Calculated properties

Task: estimate the r2SCAN+rVV10 result for Sr2Ni2Cu (space group No. 166).
Answer: electric field gradient Vzz at Sr -3.69 ×10²¹ V/m², Sr quadrupolar asymmetry parameter ηQ 0.00, unsigned quadrupole coupling constant (QCC) of Sr 27.2 MHz, max. NQR freq. (Sr) 4.54 MHz, electric field gradient Vzz at Ni 4.62 ×10²¹ V/m² and Ni quadrupolar asymmetry parameter ηQ 0.00

Task: estimate the DFT-r2SCAN result for Y2GaS (space group No. 63).
Answer: average Bader volume of Y 16.7 Å^3, average Bader volume of Ga 28.0 Å^3 and average Bader volume of S 28.6 Å^3

Task: estimate the r2SCAN+rVV10 result for SrSn2S4 (space group No. 62).
Answer: Bader partial charge averaged over Sr sites 1.57 e, Bader partial charge averaged over Sn sites 1.37 e and Bader partial charge averaged over S sites -1.08 e

Task: estimate the r2SCAN+rVV10 result for GdPuBr6 (space group C2).
Answer: formation energy -2.0 eV/atom

Q: What does DFT-r2SCAN give for Rh2FeSi (space group No. 139)?
A: The slope of ln(magnetic moment) vs. ln(volume) is 0.33 and the modulus of hydrostatic compression is 239 GPa.

Q: What does r2SCAN+U+rVV10 give for Tl2FeCl3F (space group No. 71)?
A: The absolute value of the spin moment μS at the Fe site (SOC included) is 3.38 Bohr magnetons.

Q: What does DFT-r2SCAN give for niobium pyrophosphate (space group No. 4)?
A: The electron density-of-states effective mass is 3.2 m_0, the effective density of states in the conduction band at 300 K is 1.4e+20 per cm³, the energy distance to the next-lowest conduction band with the same spin orientation is 0.00 eV, the spin splitting between the conduction band edges is 0.51 eV, the hole effective mass mp* is 7.6 m_0 and the effective hole mass for density of states calculations is 3.8 m_0.

Task: estimate the r2SCAN+rVV10 result for Cs2P2S6 (space group Immm).
Answer: cesium 5p occupation number per atom 6.0, centre of gravity of the occupied Cs 5p states with respect to the top of the valence band -7.15 eV, phosphorus 3p occupation number per atom 2.8, sulfur 3p occupation number per atom 4.6 and centre of gravity of the occupied S 3p states with respect to the top of the valence band -2.09 eV